DFT results

formula, space group, functional, shortest Si–Si distance [Å], distance between the nearest gold and silicon atoms [Å], distance between the nearest lanthanum and silicon atoms [Å]
monoclinic AuLaSi₃, P2/m, r²SCAN, 2.35, 2.45, 3.09